Formula	Case	Method	Remark	Segregation energy from an interstitial site in bulk Ru (negative if bound) [eV]
B at the (10-12)[1-210] symmetric tilt grain boundary in hcp Ru	substituting on the most open Ru site, one solute atom per 0.69 nm²	r2SCAN	this method missed its lab check; the solute relaxes over 1 Å off that site	0.96